Calculated properties

rVV10 gives GeClF (space group Pnma) a lowest optical phonon at the zone centre (negative if imaginary) of -128.7 cm⁻¹.
MACE-MPA-0+D3(BJ) (machine-learned potential) predicts that LaPtI (space group P-3m1) (+2.25% biaxial strain parallel to (0001)) has a lowest optical phonon at the zone centre (negative if imaginary) of 34.25 cm⁻¹.